Simulation summary

Task: estimate the HISS result for MgLuAlO4 in R3m.
Answer: mean electron mass 0.41 m_e

Task: estimate the DFT-HSE06 result for Cs4IrS3O in P1 (remark: not the ground state; doubtful).
Answer: mean electron mass 3.14 m_e

Task: estimate the SCAN result for Pb3CdSSe3 in Imm2.
Answer: mean electron mass 0.42 m_e

Task: estimate the DFT-PBEsol result for NaAlSe2 in I-42d.
Answer: mean electron mass 0.22 m_e

Q: What does r2SCAN+rVV10 give for Pb4O2SBr2 in C2/m?
A: The mean electron mass is 0.27 m_e.

Q: What does DFT-r2SCAN give for Ag2MnCr2S6 in C2/m?
A: The mean electron mass is 0.72 m_e.

Q: What does SOGGA give for Sr2ZnPAs in P2_1/m?
A: The mean electron mass is 0.10 m_e.

Task: estimate the DFT-r2SCAN result for K2B4BiPO12 in P-1.
Answer: mean electron mass 1.73 m_e

Task: estimate the DFT (LDA) result for ScInTe3 in Cmc2_1.
Answer: mean electron mass 0.44 m_e

Task: estimate the rVV10 result for a 2D sheet of Al2Se5 in C2/m (2L).
Answer: mean electron mass 0.26 m_e

Task: estimate the DFT-PBEsol result for Ag3Ga2AlSeS5 in P1.
Answer: mean electron mass 0.15 m_e

Task: estimate the DFT-r2SCAN result for a 2D sheet of ordered PbS0.5Te0.5.
Answer: mean electron mass 0.22 m_e

Task: estimate the rev-vdW-DF2 result for Bi5AsSb2Se4Te8 in Pm.
Answer: mean electron mass 0.21 m_e

Task: estimate the rev-vdW-DF2 result for a sheet of NbSe2Cl2 in P-1 (2 layers).
Answer: mean electron mass 2.32 m_e

Q: What does DFT-PBEsol give for CsRb2TcO4 in I-42m?
A: The mean electron mass is 1.13 m_e.

Q: What does DFT-r2SCAN give for Zn3Cd3S4Se2 in P1?
A: The mean electron mass is 0.15 m_e.

Task: estimate the DFT-PBEsol result for BaPbZr2O6 in Imm2.
Answer: mean electron mass 0.58 m_e

Q: What does OFR2 give for Cs2HfCl4Br2 in C2/m (remark: doubtful)?
A: The mean electron mass is 2.26 m_e.

Q: What does DFT-PBEsol give for Ba3Sr2CaO6 in C2 (remark: doubtful)?
A: The mean electron mass is 0.53 m_e.

Task: estimate the DFT-PBEsol result for In4HfSn2O12 in P1.
Answer: mean electron mass 0.22 m_e

Task: estimate the r2SCAN+D3(BJ) result for ordered Al0.5Ga0.5Te0.25Se0.25S0.5 in Cm (remark: doubtful).
Answer: mean electron mass 0.41 m_e

Task: estimate the MS1 result for Rb2OsO4 in I-42m.
Answer: mean electron mass 3.42 m_e

Q: What does DFT-r2SCAN give for SrCaLa2Ag2Te6 in Pm?
A: The mean electron mass is 0.43 m_e.

Task: estimate the DFT-PBEsol result for Be3HgTe4 in P-43m.
Answer: mean electron mass 0.14 m_e

Q: What does MS2 give for GeS2 in P4_2/nmc?
A: The mean electron mass is 0.25 m_e.

Task: estimate the DFT-r2SCAN result for ordered ZnSe0.4Te0.6 in Imm2.
Answer: mean electron mass 0.12 m_e

Task: estimate the r2SCAN+D3(BJ) result for Sn2ZnO3 in Pmn2_1.
Answer: mean electron mass 0.44 m_e

Task: estimate the r2SCAN+SOC result for LaCuHf2N4 in Cmcm.
Answer: mean electron mass 0.61 m_e

Q: What does DFT-r2SCAN give for CsVN2 in Fd-3m?
A: The mean electron mass is 0.26 m_e.

Task: estimate the r2SCAN+D3(BJ) result for a sheet of Bi2PoSe2 in R3m (1 layer).
Answer: mean electron mass 0.09 m_e

Task: estimate the DFT-r2SCAN result for ordered Hf0.25Zr0.75SeH2 in R3m (remark: doubtful).
Answer: mean electron mass 0.35 m_e

Task: estimate the LAK result for KIrTe2 in C2/m (remark: doubtful).
Answer: mean electron mass 0.27 m_e